DFT results

Calculations on an O atom (bonded to 1 In, 1 Ga and 2 Zn; 3.01 Å from the defect) at an O vacancy (charge 0; the missing O was bonded to 2 In, 1 Ga and 1 Zn; nearest metals Ga at 1.4 Å, Zn at 1.6 Å, In at 2.5 Å, In at 2.9 Å and Ga at 3.1 Å) in low-density a-InGaZnO4 model with ρ = 5.53 g·cm⁻³ with HSE06 on r²SCAN geometries (remark: such values missed their lab check; a learned potential made the glass) yield a ¹⁷O QCC (C_Q) of -1.97 MHz.